Task: estimate the r²SCAN+D3(BJ) result for AsS (arsenic monosulfide) [C2/c].
Answer: minimum pair distance r$_{min}$ around As sites 2.228 Å

Q: What does r2SCAN give for Ni$_{9}$Sn$_{2}$Zn [P4/mmm] (at the lattice parameters of Ni$_{9}$ZnGa$_{2}$)?
A: The net spin moment is 0.2 μB/atom.